First-principles data

DFT (r2SCAN) run on Cu in No. 225, (111) cleavage with Ru replacing Cu atoms at the fracture plane, 1 Ru per 3 primitive in-plane unit cells (planar density 6.03 × 10¹⁴ cm⁻²), electrically neutral cell, fracture plane between layers initially 2.06 Å apart (remark: not checked against measurements) finished: W_sep(with Ru) − W_sep(pure) per Ru atom for rigid cleavage = 0.15 eV, theoretical cohesive strength for rigid-block separation = 24.3 GPa, peak traction change Δσ_max/σ_max,0 relative to the pure crystal = 9.9 %